Task: estimate the HSE06 ΔSCF on r2SCAN geometries result for an O atom (neighbours Zn at 1.84 Å (which has 3 O), In at 2.09 Å (6 O), In at 2.11 Å (6 O); 3.0 Å from the defect) at an O vacancy (charge 0; the missing O was bonded to 1 In, 1 Ga and 2 Zn; nearest metals Ga at 1.7 Å, In at 1.8 Å, Zn at 2.5 Å, Zn at 2.6 Å and Ga at 3.4 Å) in amorphous InGaZnO4 (cooled at 270 K/ps) (remark: not checked against measurements; a learned potential made the glass).
Answer: O 1s chemical shift in binding energy, referenced to the average of all O sites in the defect-free film -0.70 eV